First-principles data

Calculations on tetragonal SNF [P-421c] (at 1 GPa) with GW (G₀W₀@r2SCAN) yield a threshold energy for strong absorption (10 per micrometer) of 6.561 eV, a power reflection coefficient at 589 nm of 8.258 %, an index of refraction at 589 nm of 1.806, an extinction coefficient at 589 nm of 0.000, an index of refraction at 193 nm of 2.389 and an extinction coefficient at 193 nm of 0.099.
With PET-OMat-S (machine-learned potential), we obtain for CrHfPt6 [P4/mmm] (remark: without LO-TO splitting) a highest optical phonon frequency at Γ of 203 1/cm.